crystal; symmetry; system; method; result
Zr₃SnO₈; No. 215; -; r2SCAN; r2SCAN electronic dielectric constant 5.00
CaSc2Te4; C2/m; (31-1) surface; r2SCAN+rVV10; surface formation energy 0.5 J/m2
Mg₂GaPN₄; No. 31; -; r2SCAN; "volumetric mass density 3.89 g/cm³; E_compound − E_competing phases 34 meV per atom; energy of cohesion 4.57 eV/atom"
hexagonal Bi₂Ge₂Te₅; -; -; HSE06; calculated band gap 1.0 eV